Simulation summary

α-quartz SiO2(0001) (9.7 geminal silanols nm⁻²), band of the Si-O stretch of OH bonded to Si (mixed with the bend of OH bonded to Si; motion of the slab's own bonds; the lower in wavenumber of 2 such; one mode per cell) at the reacting site after the step O-H* + HfCl4 → O-HfCl3* + HCl, 1.4 nm² cell by DFT (PBEsol) (remark: not checked against measurements; the product may have lower forms; less sure, as it couples to atoms that were held) -> out-of-plane IR intensity per cell 3.9 km/mol
bare Ru(0001), band of the in-plane vibration of H bonded to three Ru (the lower in wavenumber of 2 such; one mode per cell) at the reacting site after the step aniline → NHPh* + H* (aniline dissociates at a bond to H), 1.0 nm² cell by DFT (PBEsol) (remark: not checked against measurements; the product may have lower forms) -> out-of-plane IR intensity per cell 0.1 km/mol
β-Si3N4(0001) with 6.0 NH2/nm² and 6.0 NH/nm², band of the rock of NH2 bonded to Si (mixed with the motion of the slab's own bonds; Si-N stretch of NH2 bonded to Si; the higher in wavenumber of 2 such; 5 modes per cell) at the reacting site before the step N-MoF5* + N2H4 → N-MoF4(NHNH2)* + HF (earlier: MoF6 binds at N-H and loses F as HF; one surface proton had also moved), 1.5 nm² cell by DFT (PBEsol) (remark: not checked against measurements) -> out-of-plane IR intensity per cell 57 km/mol
hydroxylated α-Al2O3(0001), with 15.3 bridging OH per nm², band of the O-H stretch of hydrogen-bonded OH bonded to two Al (the 4th highest in wavenumber of 4 such; one mode per cell) at the reacting site after the step O-H* + (O)2HfCl2* → (O)3HfCl* + HCl (earlier: HfCl4 binds at O-H and loses Cl as HCl, then the grafted group loses Cl as HCl to another O-H), 1.4 nm² cell by rev-vdW-DF2 (remark: not checked against measurements; the product may have lower forms) -> out-of-plane IR intensity per cell 0.1 km/mol
dimerized Si(100) slab (2×1 reconstruction, one terminal H per dimer atom), band of the C-C stretch of CH bonded to two C and Hf (mixed with the bend of CH bonded to two C and Hf; the 2nd highest in wavenumber of 3 such; 5 modes per cell) at the reacting site after the step Si-H* + Hf(MeCp)2Me(OMe) → Si-Hf(MeCp)2(OMe)* + CH4, 1.2 nm² cell by r²SCAN+rVV10 (remark: not checked against measurements; the product may have lower forms) -> out-of-plane IR intensity per cell 1.8 km/mol
pristine Mo(110) slab, band of the antisymmetric deformation of CH3 bonded to three Mo (2 modes per cell) at the reacting site before the step Me* + H* → CH4 (earlier: CH4 dissociates at a bond to H), 1.1 nm² cell by rev-vdW-DF2 (remark: not checked against measurements) -> out-of-plane IR intensity per cell 3.5 km/mol
amorphous InGaZnO4 with 6.9 OH per nm², band of the bend of OH bonded to Ga (one mode per cell) at the reacting site before the step O-H* + O-SiMe2(NMe2)* → (O)2SiMe2* + HNMe2 (earlier: SiMe2(NMe2)2 binds at O-H and loses NMe2 as HNMe2), 1.2 nm² cell by DFT (PBEsol) (remark: not checked against measurements; one small patch, and a learned potential made the glass) -> out-of-plane IR intensity per cell 11 km/mol
hydroxylated monoclinic HfO2(-111), with 2.3 terminal OH and 2.3 bridging OH per nm², band of the bend of OH bonded to two Hf (the lower in wavenumber of 2 such; one mode per cell) at the reacting site before the step O-H* + AlEt3 → O-AlEt2* + C2H6, 1.3 nm² cell by rev-vdW-DF2 (remark: not checked against measurements) -> out-of-plane IR intensity per cell 30 km/mol
AlN(10-10), with one NH2 on each top Al and one H on each top N, band of the symmetric N-H stretch of hydrogen-bonded NH2 bonded to Al (one mode per cell) at the reacting site before the step N-H* + N-Hf(NH2)3* → (N)2Hf(NH2)2* + NH3 (earlier: HfCl4 binds at N-H and loses Cl as HCl, then NH3 replaces the grafted group's Cl with NH2, releasing HCl (three times)), 0.9 nm² cell by DFT (PBEsol) (remark: not checked against measurements; another conformer than in r2SCAN+rVV10; rough, from few k-points) -> in-plane IR intensity per cell (x + y) 390 km/mol